At the HSE06 hybrid DFT level, monoclinic Ba₄Mg₄Bi₂SbAsH₄ (Pm, monoclinic) (remark: doubtful: it includes the strain energy of another functional's geometry) shows an E_mix (ref. Ba₂Mg₂BiSbH₂ and Ba₂Mg₂BiAsH₂, both P21/m) of 2.185 meV atom⁻¹.
According to DFT-LDA, a (101̄0) slab of Zr₃Ir₂PdAl₃ (about 12 Å thick (on the ordered crystal's own axes)) has a work function of 3.74 eV.
At the DFT (PBEsol) level, orthorhombic In₂STe₂(100) surface (Imm2, orthorhombic) (6.5 Å film) shows an IP of 5.52 eV.
At the DFT (PBEsol) level, neutral Mo on the W site in hexagonal WMo₂C₃ (P6̄2m, hexagonal) (36-atom cell, from the pure elements) shows an E_f of 0.04 eV.
According to r2SCAN+SOC, ZrPd3Ge2 (Pmc21) has an electronic density of states near the Fermi level (within about 0.4 eV) of 0.529 states/eV per atom.
According to HSE06 hybrid DFT, a neutral missing Na atom in cubic Na₂LiRhH₆ (Fm3̄m, cubic) (40-atom cell) has a computed maximum bandgap in the neighbourhood of the Fermi energy of 3.272 eV, a computed HOMO-LUMO energy gap ΔEHL of 0.000 eV, a net spin magnetization integrated over the cell of 1 μB and a largest atomic spin magnetic moment of 0.033 μB.
At the DFT (PBEsol) level, La replacing Sc in cubic Sc₄Ir₇Ge₆ (Im3̄m, cubic) (1 in 8) shows a substitutional energy of 0.83 eV.
At the r2SCAN meta-GGA level, a neutral Mo-on-W antisite (next to 4 Mo and 4 W) in W3Mo (P4/mmm) (32-atom cell) shows an electronic density of states near the Fermi level (within about 0.4 eV) of 0.462 states/eV per atom.
According to r2SCAN meta-GGA, a neutral missing Na atom (site 1 of 2) in MgZn2-type Na₂Ba (36-atom cell) has an average outward displacement of the defect's nearest neighbors of -0.075 angstrom and a largest atomic shift in the host crystal of 0.075 angstrom.
At the r2SCAN meta-GGA level, a neutral Te interstitial in Sr4Te3 (R-3m) (28-atom cell) shows a net spin magnetization integrated over the cell of 0.000 μB and a largest atomic spin magnetic moment of 0.000 μB.
At the r2SCAN+rVV10 level, tetragonal La₂YNi(110) surface (P4mm, tetragonal) (9.8 Å film) (remark: doubtful) shows an electronic density of states near the Fermi level (within about 0.2 eV) of 1.059 states/eV per atom.
According to DFT (PBEsol), orthorhombic HfZr₂N(100) surface (Cmc2₁, orthorhombic) (6.4 Å film) has an electronic density of states near the Fermi level (within about 0.2 eV) of 0.934 states/eV per atom.
According to SevenNet-0 (machine-learned potential), MgMn2Cl6 (C2/m) (remark: not the ground state; doubtful: it includes the strain energy of another functional's geometry) has an E_form of -1.43 eV atom⁻¹.
At the r2SCAN meta-GGA level, Te replacing Se (site 2 of 2) in monoclinic Ba₄Se₂IBr (P2/m, monoclinic) (1 in 8) shows an electronic density of states near the Fermi level (within about 0.4 eV) of 0.452 states/eV per atom.
At the optPBE-vdW level, orthorhombic Ni₂Cu₂AlIn₂ (Amm2, orthorhombic) (remark: doubtful: it includes the strain energy of another functional's geometry) shows an E_mix (ref. Ni₂Cu₂Al₃ and Ni₂Cu₂In₃, both I4mm) of 45.82 meV atom⁻¹.
According to DFT-LDA, monoclinic Ag₂InSe₂S(010) surface (Cc, monoclinic) (12.5 Å film) has an electronic density of states near the Fermi level (within about 0.2 eV) of 0.640 states/eV per atom.
According to DFT (PBEsol), As replacing Se (site 2 of 2) in a sheet of Pt₂SSe₃ (1 in 12) (remark: doubtful) has a work function of 5.40 eV.
At the PBEsol+DMFT level, orthorhombic ScCoP(010) surface (Pnma, orthorhombic) (5.6 Å film) shows a maximum PM-phase persistent d-shell moment of 0.261 μB, a highest instantaneous on-site magnetic moment of the d electrons of 1.417 μB and an effective mass enhancement of 1.350.
At the HISS level, a (100) slab of LaAg₂Zn₂ (about 8 Å thick (on the ordered crystal's own axes), with Hg for the outermost Ag) shows a computed band-gap energy of 0.00 eV.
According to LAK, a neutral missing B atom in tetragonal Al₂BAs₃ (I4̄m2, tetragonal) (30-atom cell, from the pure elements) (remark: doubtful: it includes the strain energy of another functional's geometry) has an E_f of 1.74 eV.
According to r2SCAN meta-GGA, trigonal ScAl₂Si₂(0001) surface (P3̄m1, trigonal) (6.2 Å film) has a work function of 4.27 eV.
At the DFT (PBEsol) level, monoclinic IrRh₂Co₄ (C2/m, monoclinic) shows a computed band-gap energy of 0.00 eV.
At the HSE06 hybrid DFT level, hexagonal IrRhZn₄Si₂(112̄0) surface (P6̄m2, hexagonal) (10.1 Å film) shows a computed band-gap energy of 0.00 eV.
At the r2SCAN+SOC level, hexagonal HfZrB₄(112̄0) surface (P6/mmm, hexagonal) (9.4 Å film) shows an electronic density of states near the Fermi level (within about 0.2 eV) of 0.410 states/eV per atom.
According to HSE06 hybrid DFT, orthorhombic Na₃BrI₂(001) surface (Immm, orthorhombic) (13.3 Å film) has an IP of 6.43 eV.
At the HSE06 hybrid DFT level, tetragonal Ti₅In₂Sn(100) surface (I4/mmm, tetragonal) (8.3 Å film) (remark: doubtful: it includes the strain energy of another functional's geometry) shows a surface energy per unit area of 1.60 J m-2.
According to DFT (PBEsol), triclinic Zn₂Sn₂P₃Sb (P1, triclinic) has a mean atomic volume of 24.2 Å^3/atom.
At the PBEsol+D3(BJ) level, rhombohedral CdHgS₂(101̄0) surface (R3̄m, rhombohedral) (4.7 Å film) (remark: doubtful) shows a work function of 5.24 eV.
According to r2SCAN meta-GGA, Zr replacing Sc (8-fold site) in hexagonal Sc₅Te₃ (P6₃/mcm, hexagonal) (10% Zr) has a cell parameter a of 8.523 angstrom, a c-axis lattice parameter of 5.790 angstrom, an average distance from the dopant site to its 8 nearest neighbors of 3.012 angstrom and a relative change in volume per atom of 0.109 %.
According to r2SCAN+D3(BJ), Bi2Sb2SeTe5 (P2/m) has a density of 6.959 g/cm^3, a mean nearest-neighbour distance of 3.025 angstrom, a cell parameter a of 7.431 angstrom, a lattice constant b of 4.293 angstrom, a c-axis lattice parameter of 10.61 angstrom and a lattice parameter β (conventional cell) of 103.5 deg.
According to HSE06 hybrid DFT, orthorhombic Rb₂LiAs(010) surface (Cmcm, orthorhombic) (20.5 Å film) (remark: doubtful: the run may have ended in a false, metastable or unconverged electronic or spin state) has a computed min. direct gap of 0.837 eV.
According to DFT (PBEsol), monoclinic Sr₃In₄Ga₂(010) surface (C2/m, monoclinic) (7.3 Å film) has an electronic density of states near the Fermi level (within about 0.2 eV) of 0.705 states/eV per atom.